{"compound": "kesterite-type Cu₂GeSe₄Zn", "system": "substitutional Mn on the Cu site (site 1 of 2), 10% Mn-doped", "method": "LDA", "remark": "doubtful: the moment doesn't fit the electron count, so bands are partly filled on this k-mesh", "computed gap between the highest occupied and lowest unoccupied levels [eV]": 0.000}
{"compound": "graphite (C)", "space_group": "P63/mmc", "method": "HSEsol", "computed gap between the highest occupied and lowest unoccupied levels [eV]": 0.000}
{"compound": "SnSb2Te4", "space_group": "R-3m", "system": "As substituting for Te (6-fold site), 1 in 16", "method": "r2SCAN+rVV10", "computed gap between the highest occupied and lowest unoccupied levels [eV]": 0.000}
{"compound": "SnSi4", "space_group": "C2/m", "system": "Mg substituting for Si (site 4 of 4), 1 in 24", "method": "LDA", "remark": "doubtful", "computed gap between the highest occupied and lowest unoccupied levels [eV]": 0.000}
{"compound": "BiGe₂Sb₃Te₈", "space_group": "P1", "system": "substitutional Sn on the Sb site (next to 3 Sb and 3 Te), 1 of 6 replaced", "method": "LDA", "computed gap between the highest occupied and lowest unoccupied levels [eV]": 0.000}
{"compound": "Sc5GaN6", "space_group": "P-3m1", "method": "PBEsol", "computed gap between the highest occupied and lowest unoccupied levels [eV]": 0.185}
{"compound": "hexagonal-diamond Ge", "space_group": "P6₃/mmc", "system": "neutral Cu interstitial, 48-atom host supercell", "method": "PBEsol", "computed gap between the highest occupied and lowest unoccupied levels [eV]": 0.000}
{"compound": "Y2Sc3N5", "space_group": "R-3m", "method": "LDA", "computed gap between the highest occupied and lowest unoccupied levels [eV]": 0.000}
{"compound": "BiTe", "space_group": "P-3m1", "method": "HSE03", "computed gap between the highest occupied and lowest unoccupied levels [eV]": 0.065}
{"compound": "CdMg₂O₃", "space_group": "P-3m1", "system": "substitutional P on the O site (next to 3 Cd and 3 Mg), 1 of 12 replaced", "method": "HSE06", "computed gap between the highest occupied and lowest unoccupied levels [eV]": 0.000}
{"compound": "Na2Sr2CS", "space_group": "P-6", "system": "Cl substituting for S (site 2 of 3), 1 in 6", "method": "PBEsol", "remark": "doubtful: the moment doesn't fit the electron count, so bands are partly filled on this k-mesh", "computed gap between the highest occupied and lowest unoccupied levels [eV]": 0.000}
{"compound": "GeSSb₂Te₃", "space_group": "R3m", "system": "substitutional Cd on the Sb site (next to 6 Te), 1 of 8 replaced", "method": "LDA", "computed gap between the highest occupied and lowest unoccupied levels [eV]": 0.000}
{"compound": "2H-MoS2", "space_group": "P63/mmc", "system": "Fe substituting for Mo, under +0.75% of biaxial strain in the (0001) plane, 1 in 8", "method": "PBE+D3(BJ)", "computed gap between the highest occupied and lowest unoccupied levels [eV]": 0.038}
{"compound": "Cd₄SSeTe₂", "space_group": "R3m", "system": "substitutional Ga on the Cd site (next to 3 Se and 1 Te), 1 of 16 replaced", "method": "LDA", "computed gap between the highest occupied and lowest unoccupied levels [eV]": 0.000}
{"compound": "Ge₂Si", "space_group": "Pmn2₁", "system": "substitutional Sn on the Ge site (next to 3 Ge and 1 Si), 1 of 16 replaced", "method": "GFN1-xTB (tight binding)", "computed gap between the highest occupied and lowest unoccupied levels [eV]": 0.193}
{"compound": "AlAsIn₂P₂", "space_group": "P3m1", "system": "substitutional Zn on the Al site, 1 in every 4, with +1.5% equibiaxial strain parallel to (0001) in the ordered crystal's frame", "method": "B3LYP", "computed gap between the highest occupied and lowest unoccupied levels [eV]": 0.000}
{"compound": "SnTe", "space_group": "I4/mmm", "system": "substitutional In on the Sn site, +1% biaxial strain in the (001) plane, 1/16 doping", "method": "mBJ", "computed gap between the highest occupied and lowest unoccupied levels [eV]": 0.000}
{"compound": "K₂O₇Pb₂Si₂", "space_group": "P-3", "system": "substitutional P on the O site (2-fold site), 1 of 14 replaced", "method": "HSEsol", "computed gap between the highest occupied and lowest unoccupied levels [eV]": 0.000}
{"compound": "metacinnabar (HgS)", "system": "substitutional I on the S site, 1 of 16 replaced", "method": "AM05", "computed gap between the highest occupied and lowest unoccupied levels [eV]": 0.000}
{"compound": "GeS₃SeSn", "space_group": "P3m1", "system": "neutral Ge-on-Se antisite defect, 24-atom host supercell", "method": "PBE+D3(BJ)", "computed gap between the highest occupied and lowest unoccupied levels [eV]": 0.000}
{"compound": "O₆Pb₂ScTa", "space_group": "Amm2", "system": "substitutional In on the Pb site, 1 of 8 replaced", "method": "r2SCANh", "computed gap between the highest occupied and lowest unoccupied levels [eV]": 1.512, "total spin moment per cell [μ_B]": 1, "largest on-site spin moment [μ_B]": 0.163}
{"compound": "alpha-Bi₂Mg₃", "space_group": "P-3m1", "method": "LDA", "computed gap between the highest occupied and lowest unoccupied levels [eV]": 0.000}
{"compound": "MnCr2S4", "space_group": "I41/amd", "system": "neutral Cr-on-Mn antisite, 28-atom cell", "method": "LDA", "remark": "doubtful: the moment doesn't fit the electron count, so bands are partly filled on this k-mesh", "computed gap between the highest occupied and lowest unoccupied levels [eV]": 0.000}
{"compound": "Pb₂Se₃Sn₄Te₃", "space_group": "P2/m", "system": "substitutional In on the Sn site (site 2 of 2), 1 of 8 replaced", "method": "PBE", "computed gap between the highest occupied and lowest unoccupied levels [eV]": 0.000}
{"compound": "YPtBi", "space_group": "F-43m", "method": "r²SCAN", "computed gap between the highest occupied and lowest unoccupied levels [eV]": 0.000}
{"compound": "Ga3AlS6", "space_group": "R3", "system": "Sn substituting for Ga (site 2 of 3), 1 in 9", "method": "HSE06+D3(BJ)", "computed gap between the highest occupied and lowest unoccupied levels [eV]": 0.000}
{"compound": "AlAs₂In₂Sb", "space_group": "P3m1", "system": "substitutional Cd on the Al site, 1 of 4 replaced", "method": "WC", "computed gap between the highest occupied and lowest unoccupied levels [eV]": 0.000}
{"compound": "Cl₃Cs₂F₃Tl₂", "space_group": "R3m", "system": "neutral Cs vacancy defect (12-fold site), 30-atom host supercell", "method": "HSEsol", "computed gap between the highest occupied and lowest unoccupied levels [eV]": 0.000}
{"compound": "Ge₅Si₃Sn₂", "space_group": "I-4m2", "system": "neutral Ge vacancy defect (site 1 of 3), 30-atom host supercell", "method": "PBE", "computed gap between the highest occupied and lowest unoccupied levels [eV]": 0.000}
{"compound": "Al₃AsGa₃Sb₅", "space_group": "P1", "system": "neutral Al vacancy defect (site 3 of 3), 24-atom host supercell", "method": "LDA", "computed gap between the highest occupied and lowest unoccupied levels [eV]": 0.000}
{"compound": "GeN₈Si₃Zn₄", "space_group": "P1", "system": "substitutional C on the N site (site 6 of 8), 1 of 16 replaced", "method": "mBJ", "computed gap between the highest occupied and lowest unoccupied levels [eV]": 1.961}
{"compound": "Ge₃Si₈Sn", "space_group": "P3m1", "method": "optB88-vdW", "computed gap between the highest occupied and lowest unoccupied levels [eV]": 0.019}